Computed values

dissociation of adsorbed AlClF into AlF* and Cl* on Al-terminated ZrAl3(110) (D0₂₃ structure) by harmonic transition-state theory on r²SCAN+rVV10//rev-vdW-DF2 (remark: the same calculation in rev-vdW-DF2 missed its lab check on barriers) -> log10 of the forward rate constant in s⁻¹ (200 °C) 8.2, log10 of the forward rate constant in s⁻¹ (300 °C) 9.1, log10 of the forward rate constant in s⁻¹ (400 °C) 9.7, log10 of the backward rate constant in s⁻¹ (300 °C, per site at unit coverages) 10.4
surface reaction (CH3)2NNH2_ads → N(CH3)2_ads + NH2_ads on Mo(110) with an I precoverage of 5.3 × 10¹⁴ atoms/cm², slab area 1.12 × 10⁻¹⁴ cm² per cell by harmonic transition-state theory on RPBE//rev-vdW-DF2 (remark: the barrier may be too high, as the path starts above the reactants' lowest state; the layer rearranges into a higher form than its reference, and a lower one may exist; may be too fast, as any rise to the separated fragments isn't counted; the reactant is unbound in this method, so this means little) -> log10 of the forward rate constant in s⁻¹ (200 °C) -0.3, log10 of the forward rate constant in s⁻¹ (300 °C) 1.9, log10 of the forward rate constant in s⁻¹ (400 °C) 3.4
the reaction Cu(hfac)(cod)* → Cu(cyclo[CCH2CH2CHCHCH2CH2CH])(hfac)* + H* on Al-terminated θ-CuAl2(001) precovered with 21.9 Cu per nm², 1.83 nm² cell, cod: 1,5-cyclooctadiene, hfac: hexafluoroacetylacetonate by harmonic transition-state theory on RPBE//rev-vdW-DF2 (remark: the surface itself rearranges; the layer rearranges into a lower form than its reference; an adsorbed state may be short-lived; it may split as it lands; counts from the reactant's rearranged layer; the layer is metastable; may be too fast, as any rise to the separated fragments isn't counted; the reactant is unbound in this method, so this means little) -> log10 of the forward rate constant in s⁻¹ (200 °C) 3.2, log10 of the forward rate constant in s⁻¹ (300 °C) 4.8, log10 of the forward rate constant in s⁻¹ (400 °C) 6.0
reaction Rh(C2H4)2(acac)* → Rh(C2H4)(acac)* + C2H4* on Rh(211) precovered with 7.9 O per nm², 1.78 nm² cell, acac: acetylacetonate by harmonic transition-state theory on rev-vdW-DF2 (remark: this method missed its lab check on clean surfaces' barriers; the surface itself rearranges; DFT didn't follow the whole path; may be too fast, as any rise to the separated fragments isn't counted) -> log10 of the forward rate constant in s⁻¹ (200 °C) 0.3, log10 of the forward rate constant in s⁻¹ (300 °C) 2.5, log10 of the forward rate constant in s⁻¹ (400 °C) 4.0
reaction SiH3N(CH3)2* → SiH2N(CH3)2* + H* on Si-terminated NiSi2(111) precovered with 1.7 PF3 per nm², slab area 1.15 × 10⁻¹⁴ cm² per cell by harmonic transition-state theory on r²SCAN+rVV10//rev-vdW-DF2 (remark: the same calculation in rev-vdW-DF2 missed its lab check on clean surfaces' barriers; an adsorbed state may be short-lived; the barrier may be too high, as the path starts above the reactants' lowest state; the saddle has no imaginary mode on a rigid slab; may be too fast, as any rise to the separated fragments isn't counted) -> log10 of the forward rate constant in s⁻¹ (200 °C) 8.8, log10 of the forward rate constant in s⁻¹ (300 °C) 9.4, log10 of the forward rate constant in s⁻¹ (400 °C) 9.8
the reaction cyclo[CCHCHCHCH]* → CHCHCHCHC* on Al/Ru-terminated RuAl(110) by harmonic transition-state theory on RPBE//rev-vdW-DF2 -> log10 of the forward rate constant in s⁻¹ (200 °C) 6.0, log10 of the forward rate constant in s⁻¹ (300 °C) 7.3, log10 of the forward rate constant in s⁻¹ (400 °C) 8.1, log10 of the backward rate constant in s⁻¹ (300 °C) 2.7
reaction (Cp)* → cyclo[CCHCHCHCH]* + H* on Ni-terminated δ-Ni2Si(100) (axes b < a < c) precovered with 15.3 Si per nm², slab area 1.05 × 10⁻¹⁴ cm² per cell by harmonic transition-state theory on optB88-vdW//rev-vdW-DF2 (remark: the same calculation in rev-vdW-DF2 missed its lab check on clean surfaces' barriers; the surface itself rearranges; the barrier may be too high, as the path starts above the reactants' lowest state) -> log10 of the forward rate constant in s⁻¹ (200 °C) -1.8, log10 of the forward rate constant in s⁻¹ (300 °C) 1.0, log10 of the forward rate constant in s⁻¹ (400 °C) 3.0
the reaction Ir(acac)3* + O* → Ir(acac)2* + CH3C(O)2CHC(CH3)O* on Ir(100), acac: acetylacetonate by harmonic transition-state theory on RPBE//rev-vdW-DF2 (remark: the saddle is only one stage's, and another may be higher; DFT didn't follow the whole path) -> log10 of the forward rate constant in s⁻¹ (200 °C, per site at unit coverages) -5.3, log10 of the forward rate constant in s⁻¹ (300 °C, per site at unit coverages) -2.0, log10 of the forward rate constant in s⁻¹ (400 °C, per site at unit coverages) 0.3, log10 of the backward rate constant in s⁻¹ (300 °C, per site at unit coverages) -8.5
reaction Hf(N(CH3)2)3N* + H* → Hf(N(CH3)2)2N* + HN(CH3)2* on Hf/N-terminated HfN(100) by harmonic transition-state theory on rev-vdW-DF2 (remark: this method missed its lab check on barriers; a much lower path may exist) -> log10 of the forward rate constant in s⁻¹ (200 °C, per site at unit coverages) -10.2, log10 of the forward rate constant in s⁻¹ (300 °C, per site at unit coverages) -6.1, log10 of the forward rate constant in s⁻¹ (400 °C, per site at unit coverages) -3.3, log10 of the backward rate constant in s⁻¹ (300 °C, per site at unit coverages) 1.6
reaction Ru(CH2CHCHCH2)(PhEt)* → Ru(CH2CHCHCH2)* + PhEt* on Ru(0001) precovered with 10.1 H per nm², 1.59 nm² cell, PhEt: ethylbenzene by harmonic transition-state theory on optB88-vdW//rev-vdW-DF2 (remark: the same calculation in rev-vdW-DF2 missed its lab check on clean surfaces' barriers; an adsorbate's ring lies on the surface, and has nearly left its metal; the search may have missed a lower arrangement of the layer; may be too fast, as any rise to the separated fragments isn't counted) -> log10 of the forward rate constant in s⁻¹ (200 °C) 12.1, log10 of the forward rate constant in s⁻¹ (300 °C) 12.3, log10 of the forward rate constant in s⁻¹ (400 °C) 12.5
CCHCHCHCC(ads) → CHCHCHC(ads) + C2(ads) on TiSi(210) (Si termination, cell axes b < c < a) by harmonic transition-state theory on RPBE//rev-vdW-DF2 (remark: a much lower path may exist) -> log10 of the forward rate constant in s⁻¹ (200 °C) -4.5, log10 of the forward rate constant in s⁻¹ (300 °C) -1.4, log10 of the forward rate constant in s⁻¹ (400 °C) 0.7, log10 of the backward rate constant in s⁻¹ (300 °C, per site at unit coverages) -0.2
the reaction Al(Me-amd)Cl* → Al(Me-amd)* + Cl* on Al/Cu-terminated η2-CuAl(001) (axes b < c < a), Me-amd: N,N'-dimethylacetamidinate by harmonic transition-state theory on RPBE//rev-vdW-DF2 -> log10 of the forward rate constant in s⁻¹ (200 °C) 3.6, log10 of the forward rate constant in s⁻¹ (300 °C) 5.6, log10 of the forward rate constant in s⁻¹ (400 °C) 7.1, log10 of the backward rate constant in s⁻¹ (300 °C, per site at unit coverages) 12.7